First-principles data

Within r2SCAN meta-GGA, an In atom (bonded to 4 O and 1 H; to 5 O without the defect; 1.94 Å from the defect) at an O vacancy holding one H (charge +1; as H on metal; the missing O was bonded to 2 In and 1 Ga; nearest metals Ga at 1.5 Å, In at 2.2 Å, In at 2.7 Å, Ga at 3.5 Å and Ga at 3.6 Å) in InGaZnO4 (amorphous, quench rate = 270 K/ps) (remark: such values missed their lab check, which had only other elements; a learned potential made the glass) is found to have a ¹¹⁵In quadrupole coupling C_Q (eQV_zz/h) of -120 MHz and a quadrupolar asymmetry of 0.83. An In atom (bonded to 6 O at 2.11 to 2.42 Å) in amorphous InGaZnO_x (In/Ga/Zn molar ratio 4/2/3) (undefected host, quenched structure no. 4) was studied in r2SCAN meta-GGA (remark: such values missed their lab check, which had only other elements; a learned potential made the glass), where its ¹¹⁵In quadrupole coupling C_Q (eQV_zz/h) equals 265 MHz and its quadrupolar asymmetry equals 0.24. Within LAK on r2SCAN geometries, an In atom (bonded to 5 O; 2.56 Å from the defect) at an O vacancy (charge +2; the missing O was bonded to 3 In; nearest metals In at 1.9 Å, In at 2.2 Å, In at 2.6 Å, In at 3.5 Å and In at 3.7 Å) in amorphous In-Ga-Zn oxide (In:Ga:Zn = 10:1:1) (remark: such values missed their lab check, which had only other elements; a learned potential made the glass; the structure isn't a minimum in HSE06; includes a lasting rearrangement of the glass) is found to have a ¹¹⁵In quadrupole coupling C_Q (eQV_zz/h) of -318 MHz. Within r2SCAN meta-GGA, an In atom (neighbours O at 2.09, 2.12, 2.12, 2.15 and 2.24 Å; nearest metal Zn at 2.95 Å; 2.34 Å from the defect) at an O vacancy (charge +2; the missing O was bonded to 2 In and 2 Zn; nearest metals Zn at 1.9 Å, In at 2.2 Å, In at 2.3 Å, Zn at 2.6 Å and Ga at 3.2 Å) in amorphous InGaZnO_x (In/Ga/Zn molar ratio 5/1/6) (remark: such values missed their lab check, which had only other elements; a learned potential made the glass; the sign means little, as η is near 1) is found to have a ¹¹⁵In quadrupole coupling C_Q (eQV_zz/h) of -172 MHz and a quadrupolar asymmetry of 0.94. An In atom (bonded to 5 O; 2.74 Å from the defect) at an O vacancy holding two H (charge +2; as one H on metal and a hydroxyl; the missing O was bonded to 2 In and 2 Zn; nearest metals In at 2.0 Å, Zn at 2.1 Å, In at 2.7 Å, Zn at 3.3 Å and Zn at 3.4 Å) in amorphous In-Zn mixed oxide with a molar In-to-Zn ratio of 2:1 was studied in r2SCAN meta-GGA (remark: such values missed their lab check, which had only other elements; a learned potential made the glass), where its ¹¹⁵In quadrupole coupling C_Q (eQV_zz/h) equals 316 MHz and its quadrupolar asymmetry equals 0.23. Within r2SCAN meta-GGA, an In atom (bonded to 6 O; to 5 O without the defect; 3.84 Å from the defect) at an O vacancy holding one H (charge +1; as H on metal; the missing O was bonded to 4 In; nearest metals In at 2.2 Å, In at 2.2 Å, In at 2.4 Å, In at 2.6 Å and In at 3.6 Å) in amorphous In2O3 (remark: such values missed their lab check, which had only other elements; a learned potential made the glass; includes a lasting rearrangement of the glass; the sign means little, as η is near 1) is found to have a ¹¹⁵In quadrupole coupling C_Q (eQV_zz/h) of 258 MHz and a quadrupolar asymmetry of 0.95. An In atom (bonded to 5 O; 3.91 Å from the defect) at an O vacancy holding two H (charge 0; as two H on metals; the missing O was bonded to 4 In; nearest metals In at 2.1 Å, In at 2.2 Å, In at 2.2 Å, In at 2.3 Å and Zn at 3.5 Å) in amorphous In-Zn mixed oxide with a molar In-to-Zn ratio of 1:1 was studied in r2SCAN meta-GGA (remark: such values missed their lab check, which had only other elements; a learned potential made the glass), where its ¹¹⁵In quadrupole coupling C_Q (eQV_zz/h) equals 208 MHz and its quadrupolar asymmetry equals 0.27. Within r2SCAN meta-GGA, an In atom (bonded to 6 O; 3.88 Å from the defect) at an O vacancy (charge 0; the missing O was bonded to 2 In and 2 Ga; nearest metals In at 1.9 Å, Ga at 2.2 Å, In at 2.3 Å, Ga at 2.4 Å and In at 2.9 Å) in amorphous InGaZnO_x (In/Ga/Zn molar ratio 3/2/1) (remark: such values missed their lab check, which had only other elements; a learned potential made the glass; the sign means little, as η is near 1) is found to have a ¹¹⁵In quadrupole coupling C_Q (eQV_zz/h) of -308 MHz and a quadrupolar asymmetry of 0.99. An In atom (bonded to 5 O; to 6 O without the defect; 3.89 Å from the defect) at an O vacancy (charge 0; the missing O was bonded to 4 In; nearest metals In at 1.7 Å, In at 2.1 Å, In at 2.5 Å, In at 2.6 Å and Ga at 3.8 Å) in amorphous In-Ga oxide (In:Ga = 1:1) was studied in LAK on r2SCAN geometries (remark: such values missed their lab check, which had only other elements; a learned potential made the glass; includes a lasting rearrangement of the glass), where its ¹¹⁵In quadrupole coupling C_Q (eQV_zz/h) equals 349 MHz. Within r2SCAN meta-GGA, an In atom (bonded to 6 O; 3.88 Å from the defect) at an O vacancy holding one H (charge +1; as H on metal; the missing O was bonded to 4 In and 1 Zn; nearest metals Zn at 1.9 Å, In at 2.4 Å, In at 2.6 Å, In at 2.8 Å and In at 2.8 Å) in amorphous In-Zn mixed oxide with a molar In-to-Zn ratio of 5:1 (remark: such values missed their lab check, which had only other elements; a learned potential made the glass) is found to have a ¹¹⁵In quadrupole coupling C_Q (eQV_zz/h) of 170 MHz and a quadrupolar asymmetry of 0.62. Within r2SCAN meta-GGA, an In atom (bonded to 5 O and 1 H; to 6 O without the defect; 2.06 Å from the defect) at an O vacancy holding one H (charge +1; as H on metal; the missing O was bonded to 3 In and 1 Ga; nearest metals Ga at 1.7 Å, In at 2.3 Å, In at 2.6 Å, In at 2.7 Å and In at 3.3 Å) in amorphous InGaZnO_x (In/Ga/Zn molar ratio 3/1/1) (remark: such values missed their lab check, which had only other elements; a learned potential made the glass) is found to have a ¹¹⁵In quadrupole coupling C_Q (eQV_zz/h) of -142 MHz and a quadrupolar asymmetry of 0.60. An In atom (bonded to 6 O at 2.12 to 2.35 Å) in amorphous InGaZnO_x (In/Ga/Zn molar ratio 2/1/3) (undefected host, quenched structure no. 1) was studied in r2SCAN meta-GGA (remark: such values missed their lab check, which had only other elements; a learned potential made the glass), where its ¹¹⁵In quadrupole coupling C_Q (eQV_zz/h) equals 226 MHz and its quadrupolar asymmetry equals 0.80. An In atom (bonded to 6 O at 2.17 to 2.22 Å) in amorphous InGaZnO_x (In/Ga/Zn molar ratio 2/2/1) (undefected host, quenched structure no. 7) was studied in LAK on r2SCAN geometries (remark: such values missed their lab check, which had only other elements; a learned potential made the glass), where its ¹¹⁵In quadrupole coupling C_Q (eQV_zz/h) equals -54 MHz. Within r2SCAN with semicore states, an In atom (bonded to 6 O at 2.12 to 2.26 Å) in amorphous In-Zn mixed oxide with a molar In-to-Zn ratio of 1:3 (undefected host, quenched structure no. 4) (remark: such values missed their lab check, which had only other elements; a learned potential made the glass) is found to have a ¹¹⁵In quadrupole coupling C_Q (eQV_zz/h) of 177 MHz. An In atom (bonded to 6 O at 2.16 to 2.52 Å) in amorphous In-Zn mixed oxide with a molar In-to-Zn ratio of 1:5 (undefected host, quenched structure no. 1) was studied in LAK on r2SCAN geometries (remark: such values missed their lab check, which had only other elements; a learned potential made the glass), where its ¹¹⁵In quadrupole coupling C_Q (eQV_zz/h) equals 209 MHz. An In atom (bonded to 6 O at 2.12 to 2.33 Å) in amorphous In-Zn mixed oxide with a molar In-to-Zn ratio of 1:2 (undefected host, quenched structure no. 2) was studied in HSE06 on r2SCAN geometries (remark: such values missed their lab check, which had only other elements; a learned potential made the glass), where its ¹¹⁵In quadrupole coupling C_Q (eQV_zz/h) equals -166 MHz. Within LAK on r2SCAN geometries, an In atom (bonded to 5 O; 3.95 Å from the defect) at an O vacancy holding one H (charge +1; as H on metal; the missing O was bonded to 1 In, 2 Ga and 1 Zn; nearest metals Ga at 1.8 Å, In at 2.0 Å, Ga at 2.5 Å, Zn at 2.6 Å and Ga at 3.7 Å) in amorphous InGaZnO_x (In/Ga/Zn molar ratio 1/2/1) (remark: such values missed their lab check, which had only other elements; a learned potential made the glass) is found to have a ¹¹⁵In quadrupole coupling C_Q (eQV_zz/h) of 285 MHz. Within r2SCAN meta-GGA, an In atom (bonded to 4 O; to 6 O without the defect; 3.35 Å from the defect) at interstitial H (charge -1; as a hydroxyl; nearest metals Zn at 2.5 Å, Zn at 2.6 Å, In at 2.6 Å, In at 2.8 Å and Ga at 2.8 Å) in amorphous In-Ga-Zn oxide (In:Ga:Zn = 2:1:1) (remark: such values missed their lab check, which had only other elements; a learned potential made the glass; metals trap two of the electrons, and in HSE06 such forms are almost never as stable as charge +1; includes a lasting rearrangement of the glass) is found to have a ¹¹⁵In quadrupole coupling C_Q (eQV_zz/h) of -143 MHz and a quadrupolar asymmetry of 0.55. An In atom (bonded to 5 O at 2.09 to 2.23 Å) in amorphous InGaZnO_x (In/Ga/Zn molar ratio 2/3/1) (undefected host, quenched structure no. 1) was studied in LAK on r2SCAN geometries (remark: such values missed their lab check, which had only other elements; a learned potential made the glass), where its ¹¹⁵In quadrupole coupling C_Q (eQV_zz/h) equals -185 MHz.